ordered Hf0.5Zr0.5O2 [Pc], H-Y pair (H(i)–Y(Hf)), polar orthorhombic phase, Hf and Zr in alternate (001) planes, charge -1, spin 1/2, about C1 symmetry, nucleus: Zr with 7 O at 2.10 to 2.30 Å and 1 H at 2.57 Å, with the most spin by PBEsol on HSE06 geometries (remark: hardly checked against measurements for such a metal; this charge is never the stable one; the orbital term is left out, and may be large; the isotropic part lacks core polarization) → ⁹¹Zr anisotropic hyperfine coupling constant b (A∥ = a + 2b) -15.1 MHz
OH-terminated SiO2(101) (α-cristobalite, single silanols, 4.9 OH nm⁻²), etch step (*NH)2(*O)SiF + HF(g) + HF(g) → (*NH)2SiF2 + *OH + HF(g) (HF breaking the Si-O back bond, with a second HF as the proton's relay; NH in place of two of the site's O neighbours), in-plane cell area of 1.63 nm² by HSE06-D3(BJ)//r2SCAN+rVV10 with a CCSD(T) cluster correction (remark: not checked against measurements; a better way to the gas may need less) → desorption energy E_des of the volatile product 0.46 eV
monoclinic HfO2 [P21/c], Nb on Hf's site next to S on O's site, charge -1, spin 1, on the O site with 3 Hf at a mean 2.08 Å, about C1 symmetry, nucleus: Nb with 6 O at 2.16 to 2.25 Å and 1 S at 2.34 Å, part of the defect and with the most spin by HSE06 hybrid DFT (remark: transition-metal guests' couplings missed their lab check; much of the isotropic part may be the PAW potential's error; the PAW potential put a test molecule's isotropic part far off; the orbital term is left out, and may be large) → ⁹³Nb isotropic hyperfine coupling constant -228 MHz
bare Cu2O(111), Si atom (in SiH3; bonded to 3 H, and to 3 Cu of the surface) of reacted Si2H6 (split into SiH3 (on Cu and O) and SiH3 (on Cu)), coverage 0.81 per nm² by r2SCAN on r2SCAN+rVV10 geometries (remark: another termination may be more stable; the surface is metastable, as it has a lower form; includes a rearrangement of the slab; other products may be lower) → Bader charge on Si in the ground state 1.84 e, final-state partial charge on Si from Bader analysis, including the charge of the core hole 0.90 e, screening electrons gained by the adsorbate with the core hole (Bader count, which overstates charge transfer) 0.78
(0001) surface of β-Si3N4 bearing 6.0 NH2 and 6.0 NH per square nanometer, band of the C-H stretch of CH3 bonded to N (mixed with the antisymmetric C-H stretch of CH3 bonded to N; the higher in wavenumber of 2 such; 2 modes per cell) at the reacting site before the step N-Hf(NH2)(NMe2)2* + NH3 → N-Hf(NH2)2(NMe2)* + HNMe2 (earlier: Hf(NMe2)4 binds at N-H and loses NMe2 as HNMe2, then NH3 replaces the grafted group's NMe2 with NH2, releasing HNMe2), simulation cell of 1.5 nm² by rev-vdW-DF2 (remark: not checked against measurements) → IR band intensity per simulation cell (electric field along the surface normal) 13 km/mol
α-Al2O3 [R-3c], Si-Ge pair (SiAl–GeAl), charge -1, spin 1/2, about C3 symmetry, nucleus: Si with 6 O at 1.77 to 1.87 Å, part of the defect, 3.29 Å from the atom with the most spin by PBEsol on HSE06 geometries (remark: this charge is never the stable one) → Voronoi spin population of the atom 0.000 electrons
CaO in the rock-salt structure with Ba occupying 8 of the 16 Ca sites in the cell, one special quasirandom structure, stress-free, space group P1, pseudo-cubic axes ordered a ≤ b ≤ c by GGA-PBEsol (remark: the same calculation in PBEsol on the r2SCAN+rVV10 structure missed its lab check) → high-frequency dielectric constant along a 4.22, electronic dielectric constant ε_∞ along b 4.24, high-frequency dielectric constant along c 4.22
wurtzite ZnO [P63mc], Cu on Zn's site next to In on Zn's site, in its lowest form at each charge by HSE06 hybrid DFT (remark: not checked against measurements) → change in defect formation energy at -1.5% volumetric strain under hydrostatic deformation, charge state 0 113 meV, change in defect formation energy at +1.5% volumetric strain under hydrostatic deformation, charge state 0 -116 meV, change in defect formation energy at -2% biaxial strain in the (001) plane for charge state 0 217 meV, change in defect formation energy at +2% biaxial strain in the (001) plane for charge state 0 -278 meV, strain-induced shift in formation energy for the lowest-energy defect orientation, uniaxial stress along [100], -1% strain, q = 0 27 meV, strain-induced shift in formation energy for the lowest-energy defect orientation, uniaxial stress along [100], +1% strain, q = 0 -45 meV
the aqueous cleavage of the Ge-Ge bond of Ge(GeH3)2(OH)-GeH3 (a cluster model of germanium) by F⁻ with NH4⁺, 3 further explicit waters, etchant at 1 mol/L, its parts already together, direct path with no adduct by ωB97M-V/SMD//B3LYP-D4 (remark: this method missed its lab check) → G(reactant complex) − G(separated reactants) at 25 °C 24.9 kJ mol⁻¹, Gibbs free energy of the intermediate (bond cleaved, new group on the central atom) relative to the separated reactants at 25 °C 107.9 kJ mol⁻¹, Gibbs free energy change from the isolated reactants to the second transition state (hydrogen transfer) at 25 °C 130.8 kJ mol⁻¹, G_rel of the product complex (25 °C, reference: infinitely separated reactants) 32.9 kJ mol⁻¹
first transition state in the aqueous oxidation of the Si-Si bond of SiH(OH)2-SiH3 (a cluster model of silicon) by H2O2 with HF, 3 further explicit waters, etchant at 1 mol/L, its parts already together, multistep oxidation; at this point: Si-O forms and H transfer by ωB97M-V/SMD//B3LYP-D4 → Si–Si(leaving group) Wiberg bond index 0.91, IAO-derived charge of the silicon center 1.19 e, leaving Si atom charge (IAO) 0.31 e, Wiberg index of the developing Si···O bond 0.36
Ga on Mo's site in amorphous MoN, mean over sites by r2SCAN meta-GGA (remark: not checked against measurements; a learned potential made the glass) → substitution energy with bulk Ga and bulk Mo as reference states 1.43 eV
second transition state in the aqueous cleavage of the Si-H bond of SiH(GeH3)(OH)-H (a cluster model of SiGe) by HF, 3 further explicit waters, etchant at 1 mol/L, associative path; at this point: Si-H breaks and H transfer by ωB97M-V/SMD//B3LYP-D4 → Si-H Wiberg bond order (bond to the leaving group) 0.38, IAO-derived charge of the silicon center 1.18 e, leaving H atom charge (IAO) -0.27 e
Cd atom dissolved interstitially in amorphous Si3N4, in the 0 charge state, mean over the most stable site of each cell by r2SCAN meta-GGA (remark: this method missed its lab check; a learned potential made the glass; the guest binds to a flaw of the glass in some cells) → nearest-neighbour distance from Cd 2.22 Å
ALD surface step BH3* + Cl* → BH2* + HCl* on Ir(111) with 7.8 nm⁻² of preadsorbed Cl, A = 1.03 nm² by r2SCAN+rVV10//rev-vdW-DF2 (remark: the same calculation in rev-vdW-DF2 missed its lab check on clean surfaces' barriers; the layer rearranges into a higher form than its reference, and a lower one may exist; the search may have missed a lower arrangement of the layer; it binds differently on the clean surface; the clean surface's value is doubtful; further bonds break past the saddle) → coverage-induced shift of the transition-state energy from its clean-surface value, both relative to the gas phase 1.90 eV
Ga2O3 in the amorphous state, Ga atom (bonded to 4 O; 3.95 Å from the defect) at interstitial H (charge -1; as H on metal; nearest metals Ga at 1.7 Å, Ga at 1.8 Å, Ga at 2.6 Å, Ga at 2.9 Å and Ga at 3.2 Å) by LAK on r2SCAN geometries (remark: such values missed their lab check; a learned potential made the glass; usually not the lowest form at this charge; the sign means little, as η is near 1) → ⁷¹Ga quadrupolar coupling constant C_Q 20.2 MHz
otherwise H-covered Ge(001) with a (2×1) reconstruction, reaction H2O(g) → OH* + H* (dissociative adsorption; OH goes to the Sn atom and H to the Ge atom) at the two atoms of one dimer (bare Ge and bare Sn), surface supercell of 2.56 nm² by RPBE//r2SCAN+rVV10 (remark: not checked against measurements) → adsorption energy prior to reaction, negative for binding -0.21 eV, energy change on going from the separated reactants to the product -0.42 eV